Simulation summary

Q: What does r2SCAN meta-GGA give for Y₂AgAu₃Ga₄ (P4̄m2)?
A: The calculated band gap is 0.00 eV.

Q: What does r2SCAN meta-GGA give for Ni₄InSb (Cmcm)?
A: The L* (CIELAB colour) is 80, the a* (CIELAB colour) is 1, the b* value is 9 and the CIELAB chroma C* is 9.

Q: What does r2SCAN meta-GGA give for Ni₄Rh (I4/mmm)?
A: The average volume per atom is 11.3 A^3/atom.

Q: What does r2SCAN shifted to the HSE06 gap give for BaCdScF₇ (Cmcm)?
A: The RI (long-wavelength limit) is 1.57, the optical dielectric constant is 2.46, the real refractive index (589 nm) is 1.58, the optical anisotropy Δn in the long-wavelength limit is 0.016, the 589 nm birefringence is 0.017 and the reciprocal dispersive power is 81.

Q: What does r2SCAN meta-GGA give for Co₂NiGa₈ (Cmmm)?
A: The mean imaginary dielectric constant ε₂ due to interband transitions at wavelengths of 800 to 2500 nm is 41.

Q: What does r2SCAN shifted to the HSE06 gap give for Ba₃CuSb₂O₉ (Cmc2₁)?
A: The n_a(589 nm) is 2.14, the refractive index n_b at 589 nm is 2.17 and the n_c(589 nm) is 2.13.

Q: What does r2SCAN+U give for Na₂SrVO(PO₄)₂ (Pnma)?
A: The dE_g/dP is 2.9 meV/GPa, the calculated derivative of the band gap with respect to ln V is -0.26 eV, the calculated dE_g^dir/d ln V is -0.41 eV, the d(log moment)/d(log volume) is 0.22 and the bulk modulus of elasticity is 87.9 GPa.

Task: estimate the r2SCAN meta-GGA result for Ba₂ErBiO₆ (C2/m).
Answer: average volume per atom 15.7 A^3/atom